Computed values

amorphous Al2O3 with 7.2 OH per nm², reaction OH* + benzotriazole → C6H4N3* + H2O, 1.11 nm² cell by r2SCAN+rVV10 (remark: one patch of a glass that a learned potential made; other bonds change too; the slab has a lower form) → length of the new Al-N bond in the product 2.13 Å
amorphous Si3N4 with 4.3 NH2 and 4.3 NH per nm², reaction N-H* + AlCl3 → N-AlCl2* + HCl, 1.16 nm² cell by r2SCAN+rVV10 (remark: its edge-sharing tetrahedra may be unusually reactive; one patch of a glass that a learned potential made; the slab has a lower form) → length of the new Al-N bond in the product 1.81 Å
(101) surface of α-cristobalite SiO$_{2}$ with a surface NH$_{2}$ density of 4.9 nm⁻², reaction N-H* + AlCl3 → N-AlCl2* + HCl (first ligand exchange), 1.63 nm² cell by r2SCAN+rVV10 (remark: the surface is metastable, as it has a lower form) → Al-N bond length of the newly formed bond in the product 1.80 Å
AlN(10$\bar{1}$0) passivated with NH$_{2}$ on Al and H on N, one on each top-layer atom, reaction N-AlEt2* + NH3 + NH3 → N-AlEt(NH2)* + C2H6 + NH3 (co-reactant's ligand exchange; following N-H* + AlEt3 → N-AlEt2* + C2H6; the grafted Al is bonded to one N and one NH2 of the surface), 0.93 nm² cell by r2SCAN+rVV10 → Al-N bond length of the newly formed bond in the product 1.80 Å